beta-Si3N4, point defect Nb_{Si}, 8.33% Nb by PBEsol => net spin moment of the cell 1 μB
Zr2Mo3Si4 (P21/c, monoclinic), neutral point defect Ar_{i}, 36-atom cell, from the pure elements by PBEsol => defect formation energy 9.70 eV
CaPtGa2 (Cmcm) by PBEsol => lowest optical phonon at the zone centre (negative if imaginary) 78.92 cm⁻¹
CaAl2O4 (P21/m, monoclinic), point defect Zr_{Al} (site 2 of 2), 1 in 8 by PET-OMat-S (machine-learned potential) => substitution energy 2.29 eV
Ca3Au2Zn2Sb4 (P-3m1), neutral Ca vacancy (12-fold site), 44-atom cell, from the pure elements by r²SCAN-L (remark: doubtful: it includes the strain energy of another functional's geometry) => defect formation energy 2.65 eV
Ag4TeO4S (P213, cubic), point defect P_{S}, 1 in 4 by r2SCAN => lattice constant a 8.725 Å, mean distance from the doped site to its 4 nearest neighbours 1.550 Å, change in volume per atom -0.554 %
MoWNi8 (P2/m) by r2SCAN => energy of formation 0.19 eV/atom
Ba2CoPtO6 (Fm-3m, cubic), point defect Cd_{Co}, 1 in 4 by r²SCAN+rVV10 (remark: not the ground state; doubtful: the run may have ended in a false, metastable or unconverged electronic or spin state) => substitution energy 1.14 eV
YScAlInN4 (P2/m, monoclinic) by HSE06 => highest zone-centre vibration of the computed cell 654.8 cm⁻¹, energy of mixing from YSc2InN4 and YAl2InN4 in the P2/m structure 15.90 meV/atom
Ca3Mg2In2, (001) film, about 10 Å thick (on the ordered crystal's own axes), with Sr for the outermost Ca by vdW-DF2 => work function 2.80 eV
In3GaAl2As2P4 (Cm, monoclinic) by r2SCAN => calculated band gap 1.55 eV
LiTaO3 (Cmcm), Br substituting for O (next to 2 Li and 1 Ta), 1 in 18 by SevenNet-l3i5 (machine-learned potential) => substitution energy 3.07 eV
BaGa2Al4, (110) film, about 9 Å thick (on the ordered crystal's own axes), with Ge for the outermost Ga by r2SCAN (remark: doubtful) => density of states within about 0.2 eV of the Fermi level 0.241 states/eV per atom
ordered CaGa2Sn0.75Ge0.25 (I4/mmm, tetragonal) by OFR2 (remark: doubtful: it includes the strain energy of another functional's geometry) => energy of mixing from CaGa2Sn and CaGa2Ge in the P4/mmm structure 0.919 meV/atom
Mg2CuTeO6 (P1, triclinic) by HSE06 => calculated widest gap near the Fermi level 3.595 eV, calculated gap between filled and empty levels 3.595 eV, largest spin moment on one atom 0.780 μB
TiPt2CuAl2 (P2/m, monoclinic) by PET-OMat-S (machine-learned potential) => energy of formation -0.49 eV/atom
chalcopyrite CdGeP2 (I-42d), V substituting for Ge, 1 in 8 by HSE06 => lattice constant a 5.752 Å, lattice constant c 10.87 Å, mean distance from the doped site to its 4 nearest neighbours 2.309 Å, change in volume per atom -0.071 %
K2LiSb (Cmcm, orthorhombic), neutral point defect Li_{i}, 32-atom cell, from the pure elements by r²SCAN+rVV10 => defect formation energy 0.98 eV
Ca8As5Se (I-4, tetragonal), neutral point defect C_{i}, 28-atom cell, from the pure elements by BLYP (remark: doubtful: it includes the strain energy of another functional's geometry) => defect formation energy 2.60 eV
LaIrCoO6 (P312, trigonal), neutral point defect V_{O}, 27-atom cell by r2SCAN => spin polarisation near the Fermi level -32.28 %, net spin moment of the cell 6.946 μB, largest spin moment on one atom 1.112 μB
Co2PtCu2(110) (Immm, orthorhombic), 6.3 Å film by r2SCAN => mean distance to the nearest neighbour 2.481 Å, distance between the film's outermost nuclei 4.350 Å, shortest distance between two atoms 2.427 Å
NiCO5 (P1) by HSE06 (remark: doubtful: the run may have ended in a false, metastable or unconverged electronic or spin state) => net moment 0.29 μB/atom
TiVCrMn (F-43m), (110) surface, 4.1 Å film by LDA => work function 4.60 eV
ordered Cd0.25Zn0.75S0.75Te0.25 (Cm, monoclinic), point defect Bi_{S} (site 3 of 3), 1 in 12 by r²SCAN-L (remark: doubtful: it includes the strain energy of another functional's geometry) => substitution energy 2.69 eV
ZrSSe (P3m1, trigonal), point defect Cl_{Se} (site 5 of 5), 1 in 15 by HSE06+D3(BJ) (remark: doubtful: it includes the strain energy of another functional's geometry) => substitution energy -0.45 eV
Pb6S2Se3Te (Pm, monoclinic), point defect Ge_{Pb} (site 5 of 6), 1 in 12 by BLYP (remark: doubtful: it includes the strain energy of another functional's geometry) => substitution energy 0.81 eV
ZnGaNO (Pmc21, orthorhombic) by PBEsol => bulk modulus 161 GPa
La5AgSn2 (I4/mmm, tetragonal), point defect Zn_{Ag}, 1 in 4 by HSE06 => substitution energy -0.12 eV
BaCaPt3Cu (R3m, rhombohedral) by r²SCAN+SOC => volume 19.4 Å³/atom
CuIn2Se3Cl(010) (Cm, monoclinic), 4.1 Å film by r²SCAN+D3(BJ)-ATM => electron affinity 4.42 eV
HNiOF (R3m, rhombohedral), neutral point defect V_{Ni}, 28-atom cell by DD-PBE0 => calculated widest gap near the Fermi level 3.507 eV, calculated gap between filled and empty levels 1.080 eV, net spin moment of the cell 10 μB, largest spin moment on one atom 1.689 μB
U2Pt2In (P42/mnm), (100) surface, 11.1 Å film by PBEsol => mean distance to the nearest neighbour 2.740 Å, distance between the film's outermost nuclei 10.01 Å, shortest distance between two atoms 2.503 Å